Simulation summary

Tl2NpO2F4 (C2/m); r²SCAN+U; electric field gradient V_zz at Tl -4.06 ×10²¹ V/m²; EFG asymmetry (Tl) 0.44; electric field gradient V_zz at O 3.34 ×10²¹ V/m²; EFG asymmetry (O) 0.13; unsigned quadrupole coupling constant (QCC) of O 2.07 MHz; highest-frequency O NQR line 0.618 MHz
KCaFeBr₅ (No. 15); r²SCAN+U+rVV10; electron density-of-states effective mass 17 m_0; effective DOS N_c (T = 300 K) 1.8e+21 cm⁻³; ΔE to next CB (same spin) 0.00 eV; m_h* 28 m_0; density-of-states mass m_d* for holes 12 m_0; hole effective density of states (Nv) at 300 K 1e+21 cm⁻³
NaTl₂InCl₆ (No. 14); r²SCAN+rVV10 shifted to the HSE06 gap; refractive index n (λ → ∞) 1.90; ion-clamped dielectric constant 3.60; RI at 589 nm 1.94; birefringence in the long-wavelength limit 0.007; Δn(589 nm) 0.008; Abbe number 28
Ag6SbAsS6 (R3); r²SCAN; average Bader charge of Ag 0.41 e; average Bader charge of Sb 1.15 e; average Bader charge of As 0.81 e; average Bader charge of S -0.73 e
Ca3Zn4Si4 (Immm); r²SCAN; number of 3d electrons per zinc atom in filled states 10; centre of gravity of the occupied Zn 3d states with respect to the Fermi energy -8.09 eV; number of 3p electrons per silicon atom in filled states 4.0; centre of gravity of the occupied Si 3p states with respect to the Fermi energy -2.99 eV
BiAlRhO6 (P-31c); r²SCAN; density of states at the Fermi energy including spin-orbit interaction 0.27 per eV per atom
BiAuO₂ (No. 166); r²SCAN; average Bader charge of Bi 1.97 e; average Bader charge of Au 0.37 e; average Bader charge of O -1.17 e
La₂SiO₄Se (No. 57); r²SCAN; electric field gradient V_zz at Si 2.09 ×10²¹ V/m²; EFG asymmetry (Si) 0.12; electric field gradient V_zz at Se 2.33 ×10²¹ V/m²; EFG asymmetry (Se) 0.30
GdNi2 (Fd-3m); r²SCAN; unscreened Drude ħω_p 3.13 eV; energy of the lowest plasmon mode 13.14 eV; LSPR quality factor −ε′/ε″ (λ = 633 nm) 0.19; solar-weighted absorptance of an optically thick sample 38 %; visible light transmission (VLT) through a 10 nm film 20 %; average imaginary part of the interband relative permittivity (800–2500 nm) 51
KNaMg₂Sb₂ (No. 99); r²SCAN+rVV10 shifted to the HSE06 gap; n_o(589 nm) 3.33; n_c(589 nm) 3.32
YSc2Ag2 (Cmcm); r²SCAN; optical absorption per unit volume of a small spherical particle in water between 400 and 700 nm 27 μm²/μm³; optical absorption per unit volume of a small spherical particle in water between 700 and 1350 nm 8.2 μm²/μm³
Na₃Mg₂F₇ (No. 139); r²SCAN; hole effective mass in the ab plane 8.0 m_0; hole effective mass along the c axis 4.9 m_0
CsCeSnSe3 (P21/m); HSE06; theoretical minimum vertical gap between the valence and conduction bands 1.58 eV
YBiFe2O6 (R3); HSE06; magnitude of the largest Fe magnetic moment within atomic spheres 3.98 μB
PrIrP (No. 109); r²SCAN; bulk elastic modulus 145 GPa
Ca2LaRu (Cmcm); r²SCAN+rVV10; bandwidth of hyperbolic dispersion 0.00 eV; average imaginary part of the interband relative permittivity (800–2500 nm) 27
La₅YIn₆ (No. 71); r²SCAN; number of 5d electrons per lanthanum atom in filled states 2.2; centre of gravity of the occupied La 5d states with respect to the Fermi energy -1.77 eV; number of 4f electrons per lanthanum atom in filled states 0.1; centre of gravity of the occupied La 4f states with respect to the Fermi energy -1.02 eV; number of 4d electrons per yttrium atom in filled states 2.0; centre of gravity of the occupied Y 4d states with respect to the Fermi energy -1.85 eV
Heusler MgNi₂In; r²SCAN; reflectance at a wavelength of 450 nm 38 %; reflectance at a wavelength of 550 nm 39 %; reflectance at a wavelength of 633 nm 54 %; reflectance at a wavelength of 650 nm 55 %
La₃Pd₄Cu₂ (No. 12); r²SCAN; optical absorption per unit volume of a small spherical particle in water between 400 and 700 nm 15 μm²/μm³; optical absorption per unit volume of a small spherical particle in water between 700 and 1350 nm 7.3 μm²/μm³
NaNb₂PS₁₀ (No. 15); r²SCAN+rVV10; density-of-states mass m_d* for holes 9.1 m_0; hole effective density of states (Nv) at 300 K 6.9e+20 cm⁻³; energy separation between the two highest valence bands 0.00 eV
boron trisulfide (No. 167); r²SCAN+SOC; bandgap (r2SCAN, SOC included) 1.50 eV; vs expt.: B2S3 (phase not stated): band gap 3.7 eV
Ti₃Ni₂RhGa₃ (No. 189); r²SCAN; bulk elastic modulus 166 GPa
Rb₂AgAsS₄ (No. 70); r²SCAN+rVV10 shifted to the HSE06 gap; direct absorption edge (α = 1 μm⁻¹) 3.03 eV; theoretical absorption threshold measured from the band-gap energy 0.32 eV; direct absorption edge (α = 10 μm⁻¹) 4.19 eV; α at 589 nm (direct transitions only) 0.00 per μm; ideal solar cell efficiency for a 0.5 μm thick absorber with direct absorption only 3.8 %
Pd15Sn4Bi (P4/mmm); r²SCAN; plasma energy 2.28 eV; Fermi velocity v_F (rms) 4.27 ×10⁵ m/s; interconnect figure of merit ρλ 42.4 ×10⁻¹⁶ Ω m²; lowest Drude plasma frequency 1.88 eV; maximum plasma frequency 2.46 eV; ρλ product along the best axis 36.2 ×10⁻¹⁶ Ω m²
Ca4ZnIn3 (P4/mmm); r²SCAN; average Bader volume of Ca 15.6 Å^3; average Bader volume of Zn 34.4 Å^3; average Bader volume of In 40.6 Å^3
LaPd₄As₂ (No. 136); r²SCAN; shortest Pd–As distance 2.56 angstrom; shortest La–As distance 3.11 angstrom
Ca₆Ni₅O₁₅ (No. 4); r²SCAN+U; G-modulus 59.0 GPa; Young's modulus 151 GPa; Poisson ratio (ν) 0.28; ρ 4.34 g/cc; bulk modulus B 114 GPa; A_U 0.44
La₇AsN₅ (No. 63); r²SCAN; average Bader volume of La 22.2 Å^3; average Bader volume of As 32.9 Å^3; average Bader volume of N 16.9 Å^3
Hf₃TiN (No. 12); r²SCAN; ε_1 at 633 nm 5.0; imaginary permittivity ε″ at 633 nm 21
Ho₃Tm₅N₈ (No. 166); r²SCAN shifted to the HSE06 gap (remark: 4f levels left out); theoretical absorption threshold measured from the band-gap energy 0.40 eV; direct absorption edge (α = 10 μm⁻¹) 1.52 eV; α at 589 nm (direct transitions only) 20 per μm; ideal solar cell efficiency for a 0.5 μm thick absorber with direct absorption only 21.1 %
BaY₄Ag₅ (No. 123); r²SCAN; bandwidth of hyperbolic dispersion 0.00 eV; average imaginary part of the interband relative permittivity (800–2500 nm) 27
DyRu₂SiC (No. 63); r²SCAN; average Bader volume of Dy 15.0 Å^3; average Bader volume of Ru 17.1 Å^3; average Bader volume of Si 13.2 Å^3; average Bader volume of C 11.9 Å^3